At the PBE level, orthorhombic ordered Mg0.8Hg0.2O (Immm, No. 71) shows a formation energy of -2.07 eV/atom.
According to PBEsol, Hf2NbN3 (Cmcm) has a formation energy of -1.73 eV/atom.
According to PBE, NbZr2O6 (Immm) has a formation energy of -2.97 eV/atom.
At the PBE level, rhombohedral ScInAl2O6 (scandium indium aluminum oxide) (R3, No. 146) (remark: doubtful: it includes the strain energy of another functional's geometry) shows a formation energy of -2.83 eV/atom.